- Ta2Zn2CuO8 (C2/c, monoclinic): r²SCAN+U site-resolved magnetic moment (Cu) 0.75 Bohr magnetons
- Sr2NdCu2NbO8 (I4/mcm): r²SCAN+U mean Bader atomic volume of strontium 16.3 Å3, mean Bader atomic volume of neodymium 15.3 Å3, mean Bader atomic volume of copper 9.6 Å3, mean Bader atomic volume of niobium 8.8 Å3, mean Bader atomic volume of oxygen 12.7 Å3